DFT results

Within DFT (r2SCAN), Ba3HfTi2O9 in No. 38 ((010) biaxial strain, ε = -0.75%) is found to have a longest center-to-vertex distance in the Hf coordination polyhedron of 2.088 Å and an ε_zz (z normal to the (010) plane) of 0.395 %.

Within DFT (r2SCAN), HfCoGe in No. 62 (+1% uniaxial strain parallel to [010]) is found to have a longest center-to-vertex distance in the Hf coordination polyhedron of 3.474 Å and an average Poisson strain of -0.330 %.

Within DFT (r2SCAN), cotunnite HfO2 in Pnma (-1.5% biaxial strain in the (001) plane) is found to have a longest center-to-vertex distance in the Hf coordination polyhedron of 2.524 Å and an ε_zz (z normal to the (001) plane) of 1.250 %.

AlWTiHf2N5 in No. 44 (-1% uniaxial strain parallel to [010]) was studied in DFT (r2SCAN), where its longest center-to-vertex distance in the Hf coordination polyhedron equals 2.306 Å and its average Poisson strain equals 0.213 %.

Within DFT (r2SCAN), HfNbTaTiC4 in No. 2 ((100) biaxial strain, ε = -2.4%) is found to have a longest center-to-vertex distance in the Hf coordination polyhedron of 2.256 Å and an ε_zz (z normal to the (100) plane) of 1.368 %.

Within hybrid DFT (HSE06), Na2CaHfTe4 in No. 10 ((010) biaxial strain, ε = +2%) is found to have a longest center-to-vertex distance in the Hf coordination polyhedron of 2.951 Å and an ε_zz (z normal to the (010) plane) of -0.920 %.

ordered Hf0.625Zr0.375N in No. 10 ((001) biaxial strain, ε = -1.5%) was studied in DFT (r2SCAN), where its longest center-to-vertex distance in the Hf coordination polyhedron equals 2.260 Å and its ε_zz (z normal to the (001) plane) equals 1.260 %.

Within DFT (r2SCAN), HfZr2PdNi3Sb4 in No. 6 ((001) biaxial strain, ε = +0.8%) is found to have a longest center-to-vertex distance in the Hf coordination polyhedron of 3.294 Å and an ε_zz (z normal to the (001) plane) of -0.675 %.

Within DFT (r2SCAN), HfCuPb in No. 62 ((100) biaxial strain, ε = +1%) is found to have a longest center-to-vertex distance in the Hf coordination polyhedron of 3.408 Å and an ε_zz (z normal to the (100) plane) of -0.854 %.

Hf2PtNiSi4 in Pm (+0.75% biaxial strain in the (001) plane) was studied in DFT (r2SCAN), where its longest center-to-vertex distance in the Hf coordination polyhedron equals 3.544 Å and its ε_zz (z normal to the (001) plane) equals -0.896 %.

HfRh5 in No. 65 was studied in DFT (r2SCAN), where its longest center-to-vertex distance in the Hf coordination polyhedron equals 2.791 Å.

Within DFT (r2SCAN), Hf2Ti2In in Pmmm (+2% biaxial strain in the (001) plane) is found to have a longest center-to-vertex distance in the Hf coordination polyhedron of 3.271 Å and an ε_zz (z normal to the (001) plane) of -1.846 %.

Within hybrid DFT (HSE06), BaHfSb2O8 in No. 12 ((001) biaxial strain, ε = +0.75%) is found to have a longest center-to-vertex distance in the Hf coordination polyhedron of 2.088 Å and an ε_zz (z normal to the (001) plane) of -0.415 %.

Within DFT (r2SCAN), HfSc2Pt2Ag3 in No. 38 is found to have a longest center-to-vertex distance in the Hf coordination polyhedron of 2.716 Å.

ordered HfS1.5Te0.5 in No. 12 (+1% uniaxial strain parallel to [010]) was studied in r2SCAN+D3(BJ), where its longest center-to-vertex distance in the Hf coordination polyhedron equals 2.558 Å and its average Poisson strain equals -0.196 %.

Within DFT (r2SCAN), hafnium digermanide in No. 63 (-1% uniaxial strain parallel to [001]) is found to have a longest center-to-vertex distance in the Hf coordination polyhedron of 3.136 Å and an average Poisson strain of 0.297 %.

Within HSE06+D3, HfZr2S5Te in No. 1 ((001) biaxial strain, ε = +1%) is found to have a longest center-to-vertex distance in the Hf coordination polyhedron of 2.547 Å and an ε_zz (z normal to the (001) plane) of -0.397 %.

HfSn3O8 in No. 65 ((100) biaxial strain, ε = -0.75%) was studied in DFT-PBEsol, where its longest center-to-vertex distance in the Hf coordination polyhedron equals 2.068 Å and its ε_zz (z normal to the (100) plane) equals 0.334 %.

Within r2SCAN+D3(BJ), Hf2Zr3Se4Te6 in Cm (-1.5% uniaxial strain along [100]) is found to have a longest center-to-vertex distance in the Hf coordination polyhedron of 2.915 Å and an average Poisson strain of 0.353 %.

Hf2TiVO8 in No. 25 (at 3 gigapascals) was studied in DFT (r2SCAN), where its longest center-to-vertex distance in the Hf coordination polyhedron equals 2.180 Å and its volumetric strain equals -1.608 %.

Hf2Zr2Se7Te in No. 6 (-0.75% uniaxial strain parallel to [100]) was studied in HSE06+D3, where its longest center-to-vertex distance in the Hf coordination polyhedron equals 2.877 Å and its average Poisson strain equals 0.133 %.

Within DFT (r2SCAN), HfAlGe in No. 63 is found to have a longest center-to-vertex distance in the Hf coordination polyhedron of 3.300 Å.